| Compound | Space group | Case | Method | Remark | Result |
|---|---|---|---|---|---|
| reaction Ni(acac)2* → Ni(acac)* + acac* on Al-terminated Ni2Al3(10-11) | - | acac: acetylacetonate | harmonic transition-state theory on optB88-vdW//rev-vdW-DF2 | the same calculation in rev-vdW-DF2 missed its lab check on barriers | log10 of the forward rate constant in s⁻¹ (200 °C) 10.8; log10 of the forward rate constant in s⁻¹ (300 °C) 11.0; log10 of the forward rate constant in s⁻¹ (400 °C) 11.2; log10 of the backward rate constant in s⁻¹ (300 °C, per site at unit coverages) -0.3; log10 of the reaction probability per collision from the gas (300 °C) 0.0 |
| adsorbate-free Ir(111) | - | intact adsorbed TaF5, at a coverage of 0.98/nm² | r2SCAN on r2SCAN+rVV10 geometries | - | work function with the adsorbate 6.24 eV |
| CdF2(111) | - | reaction CdI* + F* + HI(g) → CdI2* + HF(g) at a top Cd atom (originally bonded to 7 F), 1.50 nm² cell | rev-vdW-DF2//r2SCAN+rVV10 | not checked against measurements; a state may be metastable | reaction energy of the ligand's uptake -1.03 eV |
| Lu on W's site in free-standing monolayer 2H-WSe2 | - | - | HSE06 | not checked against measurements | formation energy when neutral (from hcp Lu and bcc W) 0.06 eV |
| Zn in bcc Mo (at the Σ7 (321)[-111] STGB) | - | on Mo sites, solute coverage 5.38 atoms/nm² | LAK + Landauer transport | the same calculation in r2SCAN missed its lab check on pure metals' clean boundaries; may not be converged | specific resistance added to the clean boundary's 0.456 fΩ m²; specific resistance 1.26 fΩ m²; mean electron reflection probability 59.1 %; Landauer conductance per area 0.4696 ×10¹⁵ S/m² |
| InGaZnO4 | P2/m | Tc on Ga's site, Ga and Zn ordered in rows, charge +1, spin 3/2, about Cs symmetry, nucleus: Zn with 4 O at 1.96 to 2.02 Å, 3.41 Å from the atom with the most spin, mean of 2 alike | r2SCAN on HSE06 geometries | the isotropic part lacks core polarization | isotropic ⁶⁷Zn hyperfine coupling a 5.69 MHz; axial ⁶⁷Zn hyperfine coupling b (A∥ = a + 2b) 0.34 MHz |
| Ge-H bond oxidation by H2O2 in water (SiGe cluster model Ge(SiH3)(OH)2-H) | - | 3 extra explicit H2O, [etchant] = 1 M, multistep oxidation pathway | r2SCAN-D4/SMD//B3LYP-D4 | this method missed its lab check | Gibbs energy of the reactant complex relative to the separated reactants (25 °C) 10.8 kJ/mol; Gibbs energy of the intermediate relative to the separated reactants (adduct, 25 °C) 65.0 kJ/mol; Gibbs energy of the second transition state relative to the separated reactants (H-O forms, Ge-H breaks and O-O breaks, 25 °C) 102.8 kJ/mol; Gibbs energy of the product complex relative to the separated reactants (25 °C) -369.1 kJ/mol |
| interstitial Cl in the Rh(110) subsurface | - | most stable subsurface site at depths of 2.15 to 4.3 Å, 1.6 Cl per nm² | rev-vdW-DF2 | metastable, as a structure with a displaced host atom lies over 1 eV lower | largest displacement of a host atom 0.41 Å; strain energy of the host lattice 2.92 eV |
| baddeleyite (zirconia) | - | Ta_Zr–Y_Zr, charge +1, spin 1/2, about C1 symmetry, nucleus: Y with 7 O at 2.18 to 2.36 Å, part of the defect, 2.36 Å from the atom with the most spin | r2SCAN on HSE06 geometries | the isotropic part lacks core polarization | isotropic ⁸⁹Y hyperfine coupling a 3.39 MHz; axial ⁸⁹Y hyperfine coupling b (A∥ = a + 2b) 0.13 MHz |
| reaction Ru(EtCp)(dmpd)* → Ru(cyclo[C(CHCH3)CHCHCHCH])(dmpd)* + H* on Ru(0001) precovered with 7.5 CO per nm² | - | 1.59 nm² cell, dmpd: 2,4-dimethylpentadienyl | harmonic transition-state theory on rev-vdW-DF2 | this method missed its lab check on clean surfaces' barriers; may be too fast, as any rise to the separated fragments isn't counted | log10 of the forward rate constant in s⁻¹ (200 °C) 10.9; log10 of the forward rate constant in s⁻¹ (300 °C) 11.3; log10 of the forward rate constant in s⁻¹ (400 °C) 11.7 |
| La2O3 with an amorphous structure | - | reaction La-O + HCl → La-Cl + H-O of one molecule with one La-O bond, at one 2.82 Å bond picked as typical, with the attacked La bonded to 6 O, and the leaving O to 5 La at angles of 81°, 85°, 93° and 175° to the bond, before the molecule comes | r2SCAN+rVV10 | a learned potential made the glass | Bader charge of the attacked La 2.00 e; Bader charge of the leaving O -1.39 e |
| Cu(100), with half a layer of Cl in fourfold hollows (c(2×2)) | - | recoil ejection of CuCl from the surface, kick along the outward normal to the group CuCl as a whole with ligands that it shared with its neighbours, which has 8 Cu-Cu, 1 Cu-Cl and 3 Cl-Cu bonds to the surface and whose Cu lies 1.66 Å below the highest atom, 1.01 nm² cell at 0 K | PBEsol on r2SCAN geometries | the same calculation in r2SCAN missed its lab check on differences between elements' cohesive energies | frozen-atom removal energy (to take neutral CuCl far away with every atom frozen) 4.82 eV |
| HfO2:Mg,Ta (3.12 and 6.25 cat%, respectively) in the monoclinic P21/c phase | - | zero stress, one Hf29Ta2MgO64 special quasirandom structure (SQS) | r2SCAN+rVV10 | not checked against measurements | mean optical permittivity 4.61 |
| ZnTe (F-43m) with N on 6.25% of the Te sites (1.1×10²¹ cm⁻³) | - | periodic array of neutral dopants, at the undoped r2SCAN+rVV10 lattice, no spin-orbit coupling | r²SCAN | not checked against measurements | Fermi level below the valence band edge 0.203 eV; Fermi level below the conduction band edge 1.501 eV |
| adsorbate-free Al(111) | - | reaction GeH4 → GeH3* + H* (dissociative adsorption), 1.10 nm² supercell | transition-state theory on r2SCAN+rVV10 | this method missed its lab check on barriers | log10 of the rate of crossing the barrier in s⁻¹ (from the gas at 1 Torr, per free site, 100 °C) -2.1; log10 of the rate of crossing the barrier in s⁻¹ (from the gas at 1 Torr, per free site, 200 °C) -0.9; log10 of the rate of crossing the barrier in s⁻¹ (from the gas at 1 Torr, per free site, 300 °C) -0.1; log10 of the rate of crossing the barrier in s⁻¹ (from the gas at 1 Torr, per free site, 400 °C) 0.6; log10 of the rate constant of crossing the barrier in s⁻¹ (from the adsorbed state, 100 °C) 4.2; log10 of the rate constant of crossing the barrier in s⁻¹ (from the adsorbed state, 200 °C) 5.8 |
| zinc-blende gallium arsenide | - | Ta_Ga, [defect] = 1×10²⁰ cm⁻³, q = +2, ignoring scattering from mobile carriers | PBEsol (partly with r2SCAN force constants) + T-matrix and Boltzmann transport | the same calculation in r2SCAN missed its lab check on dopants that give free carriers; from a small supercell, whose images affect the defect strongly | mean phonon-defect scattering rate from the mass change alone (0.5 THz) 0.038 ns⁻¹; mean phonon-defect scattering rate from the mass change alone (1 THz) 1.2 ns⁻¹; mean phonon-defect scattering rate from the mass change alone (1.5 THz) 34 ns⁻¹; mean phonon-defect scattering rate from the mass change alone (2 THz) 39 ns⁻¹; mean phonon-defect scattering rate from the mass change alone (3 THz) 21 ns⁻¹; mean phonon-defect scattering rate from the mass change alone (4 THz) 12 ns⁻¹ |
| aqueous cleavage of the Si-Sb bond of SiH2(OH)-SbH2 (a cluster model of antimony-doped silicon) by F⁻ with NH4⁺ | - | 3 additional explicit water molecules, 1 M preassociated etchant, associative pathway | ωB97M-V/C-PCM//B3LYP-D4 | this method missed its lab check; in ωB97M-V/SMD it lies below a neighboring minimum, so is no barrier from that side | Gibbs energy of the second transition state relative to the separated reactants (Si-Sb breaks, 25 °C) 5.0 kJ/mol |
| O vacancy in the interfacial region of orthorhombic Hf0.5Zr0.5O2(100) on amorphous SiO2 | - | 0.6 Å into the amorphous SiO2 from interface 1, total charge +2, reaction: H in the O vacancy + H on a nearby anion → the vacancy + H2 | HISS | one path at one site in one model; more than one step, with one saddle converged; not checked against measurements | forward barrier 2.31 eV |
| reaction SiHCl3* → SiHCl2* + Cl* on Si-terminated PtSi(011) (axes b < a < c) precovered with 3.8 CH3 per nm² | - | supercell area of 1.58 nm² | rev-vdW-DF2 | not checked against measurements | reaction energy (each species adsorbed separately) -1.40 eV |
| oxygen vacancy with an added fluorine atom near the interface of amorphous HfO2 deposited on monolayer WS2 | - | distance from interface 1 into the amorphous HfO2: 1.1 Å | HSE06+D3(BJ) | one site in one model | net spin moment (charge state +1) 0.00 μB; length of the F atom's shortest bond, to Hf (charge state +1) 2.069 Å; intrinsic atomic orbital (IAO) charge of the F atom (charge state +1) -0.50 e |
| W(110), with half a layer of O in threefold hollows (2×1) | - | N atom (in C6H18HfN3; bonded to 2 C and Hf, and to W of the surface) of the adsorbed product of the step Hf(NMe2)4 → Hf(NMe2)3* + NMe2*, coverage 0.88 per nm² | r2SCAN on r2SCAN+rVV10 geometries | the product may have lower forms | Bader charge of N (ground state) -1.28 e; Bader charge of N (with the core hole, counting its charge) -1.20 e; adsorbate's gain of Bader electrons with the core hole (which overstates the charge transfer) 0.51 |
| tetragonal rutile tin dioxide | - | Al_Sn–Ta_Sn, most stable configuration of each charge state | DD-r2SCAN | not checked against measurements | relaxation volume (charge +1, Fermi level at the valence band top) -8.2 Å³; relaxation volume (charge +1, Fermi level at the conduction band bottom) 0.5 Å³ |
| Ge–H bond of Ge(GeH3)3–H, a germanium cluster model, cleaved by OH⁻ with N(CH3)4⁺ in water | - | 3 more waters included explicitly, 1 mol dm⁻³ etchant with its components already associated, proceeds directly with no adduct | PBE0-D3(BJ)/SMD//B3LYP-D4 | this method missed its lab check; the change with temperature is unreliable; ωB97M-V's barriers for Ge and SiGe are far above those from measured etch rates | log10 of the Eyring rate per bond in s⁻¹ (80 °C, 1 mol/L of preassociated etchant) -5.1 |
| monoclinic hafnium oxide | P21/c, #14 | Al_Hf–Si_Hf, charge 0, spin 1/2, about C1 symmetry, nucleus: Al with 6 O at 1.86 to 2.01 Å, part of the defect, 4.95 Å from the atom with the most spin | PBEsol on HSE06 geometries | a lower, rearranged state exists | quadrupole coupling eQVzz/h of ²⁷Al 5.75 MHz; net spin on the atom (in its Voronoi cell) 0.000 electrons |
| reaction IrCl(CO)3* → Ir(CO)3* + Cl* on Si-terminated IrSi(011) (axes b < a < c) precovered with 3.8 N(CH3)2 per nm² | - | supercell area of 1.57 nm² | harmonic transition-state theory on rev-vdW-DF2 | this method missed its lab check on clean surfaces' barriers; it may split as it lands; may be too fast, as any rise to the separated fragments isn't counted | log10 of the forward rate constant in s⁻¹ (200 °C) 11.8; log10 of the forward rate constant in s⁻¹ (300 °C) 11.8; log10 of the forward rate constant in s⁻¹ (400 °C) 11.9 |
| oxygen vacancy near the a-La2O3/a-SiO2 interface | - | 1.5 Å from interface 2 on the amorphous La2O3 side, bonded to 4 La atoms, EF at the valence-band top of amorphous La2O3, relative to molecular O2 | r²SCAN | one site in one model; a nearby site is lower; a lower state of another sort isn't counted; not converged with the cell's size; not checked against measurements | formation energy (charge +1) 3.52 eV |
| gaseous SbCl3(NMe3) | - | name: trichloro(trimethylamine)antimony | binary-encounter-Bethe (BEB) theory on Hartree-Fock orbitals with an ωB97M-V threshold | not checked against measurements | electron-impact ionization rate coefficient (Maxwellian electrons, kT = 2 eV) 4.9e-16 m³/s; electron-impact ionization rate coefficient (Maxwellian electrons, kT = 3 eV) 4.2e-15 m³/s; electron-impact ionization rate coefficient (Maxwellian electrons, kT = 5 eV) 2.9e-14 m³/s; electron-impact ionization rate coefficient (Maxwellian electrons, kT = 10 eV) 1.6e-13 m³/s |
| top-layer SnSSe (Se-Sn-S from the bottom) over bottom-layer GaSe, AbbA CbA stacking | - | stacking written from the bottom layer up, anion sites capitalized, lattice mismatch fully accommodated by strain | r2SCAN+rVV10 | not checked against measurements | valence band maximum relative to the vacuum above (at 0.21 of the way from Γ to K) -6.293 eV; share of the valence band maximum on layer 1 from the bottom 89 %; share of the valence band maximum on layer 2 from the bottom 11 %; conduction band minimum relative to the vacuum above (at M) -5.390 eV; share of the conduction band minimum on layer 1 from the bottom 3 %; share of the conduction band minimum on layer 2 from the bottom 97 % |
| β-Ga2O3 | C2/m | Mg on Ga's site next to a vacancy of Ga, on the Ga site with 4 O neighbours at a mean 1.84 Å and the Ga site with 4 O neighbours at a mean 1.84 Å, net spin 2 μB at charge +2 and 1 μB at charge +1 | DD-r2SCAN | the same atoms are lower as another defect; such values missed their lab check | vertical emission energy if radiative (electron capture at charge +2) 2.65 eV; vertical photoionization energy (electron release from charge +1) 5.54 eV |
| gas-phase abstraction Ru(PhEt)(chd) + F → Ru(cyclo[C(CHCH3)CHCHCHCHCH])(chd) + HF | - | PhEt: ethylbenzene, chd: 1,3-cyclohexadiene | ωB97X-D3(BJ) | - | C-H distance (reacting bond in the first reactant) 1.10 Å; C-H Mayer bond order (reacting bond in the first reactant) 0.94; Hirshfeld charge on the Ru in the first reactant 0.32 e; Hirshfeld charge on the C at the reaction site in the first reactant -0.07 e |
| alpha-gallium nitride | - | Os_Ga, charge +1, atom: Ga with 4 N at 1.93 to 1.98 Å, 3.2 Å from the defect | HSE06 ΔSCF on r2SCAN geometries | such values missed their lab check, which had only other elements | core-level Ga 2p binding-energy shift (relative to the perfect crystal) 0.41 eV |
| reaction SiH(OSiH3)(SiH3)-SiH3 + NH2O⁻ (Si-Si cleavage, aqueous, Si native oxide cluster model) | - | 3 additional explicit water molecules, 1 M etchant, associative mechanism | ωB97M-V/SMD//B3LYP-D4 | this method missed its lab check | gas-phase electronic part of the Gibbs energy barrier at 25 °C 79.6 kJ/mol; continuum solvation part of the Gibbs energy barrier at 25 °C -8.7 kJ/mol; zero-point part of the Gibbs energy barrier at 25 °C -18.0 kJ/mol; thermal enthalpy part of the Gibbs energy barrier at 25 °C -1.4 kJ/mol; entropic (-TΔS) part of the Gibbs energy barrier at 25 °C 3.8 kJ/mol |